Formula & Space group & System & Functional & Remark & Result & lab value \\
\hline
CuBaSi & P6$_{3}$/mmc & - & r²SCAN & - & volume 25.1 Å³ per atom & - \\
α-AgSbS$_{2}$ & C2/c & - & derived from a search for surface states (r2SCAN+rVV10) & may differ on a face or cut of like energy & share of the crystal's semilocal gap that the face keeps 100 % & - \\
Ga$_{8}$Rh$_{4}$Zr$_{3}$ & Fm-3m & - & r²SCAN & - & shear modulus 65 GPa; Young's modulus 172 GPa & - \\
ThN & P4/nmm & - & r²SCAN & - & formation energy -1.57 eV per atom & ThN (Fm-3m): formation enthalpy = -93.5 kcal/mol, or -2.03 eV/atom (single crystal, 298 K) \\
Ag$_{6}$BaF$_{12}$ & R-3m & - & r²SCAN & - & formation energy -1.74 eV per atom & - \\
Rb7Na4PbCe4F24 & P2 & - & r2SCAN+U & - & formation energy -3.45 eV per atom & - \\
Hf$_{2}$Y$_{2}$N$_{3}$ & C2/m & (20-1) slab & r²SCAN & - & surface energy 1.91 J/m² & - \\
Ru$_{6}$HfCaB$_{4}$ & Pmmm & (001) slab & RPBE & on the CaRu side of (001), next to Ca and Ru & barrier to splitting adsorbed N2 in RPBE 1.32 eV; barrier to splitting gaseous N2 in RPBE 0.20 eV; energy of N2's fragments side by side in RPBE -0.51 eV; transition-state energy for splitting N2 in RPBE 0.198 eV & - \\